DFT results

OsV2C(10-11) surface in P63/mmc
functional: r2SCAN
γ_surf: 2.9 J/m^2

Ti6Li2O13 in C2/m
functional: an optimally tuned hybrid (PBE-based)
calculated smallest vertical gap minus fundamental gap at the optimally tuned hybrid level: 0.00 eV
short-range HFX fraction α_SR (tuned): 20.2 %
spread of the WF selected for tuning: 1.11 Å²

Al3BC(10-11) surface in P63/mmc
functional: r2SCAN
γ_surf: 1.9 J/m^2

SnGa2Te in I-42d
functional: HSE06
calculated VBM–CBM gap: 0.7 eV